DFT results

freestanding (001)-oriented HfO₂ thin film 8 cation layers thick, cut from the ferroelectric orthorhombic Pca2_1 phase, bulk polarization along c, both surfaces with 2 H₂O adsorbed apiece per 26 Å² cell, surface polarity assigned as cleaved by r2SCAN+rVV10 (remark: not checked against measurements) -> bulk energy of the parent phase with respect to monoclinic P21/c bulk 44.8 meV per cation
unsupported (110) nanosheet comprising 6 cationic layers of t-Hf₀.₅Zr₀.₅O₂ (P42/nmc), orientation referred to a 3.6 Å × 3.6 Å × 5.2 Å cell, cation planes alternately Hf and Zr, 2 surface O replaced 1:1 with NH per 26 Å² on each face by PBEsol on r2SCAN+rVV10 geometries (remark: not checked against measurements) -> bulk energy of the parent phase with respect to monoclinic P21/c bulk 106.6 meV per cation
freestanding (011)-oriented ZrO₂ thin film 16 cation layers thick, cut from the ferroelectric orthorhombic Pca2_1 phase, polar c axis, bare surfaces, positive and negative faces defined by the polarization before relaxation by r2SCAN+rVV10 (remark: not checked against measurements) -> bulk energy of the parent phase with respect to monoclinic P21/c bulk 34.8 meV per cation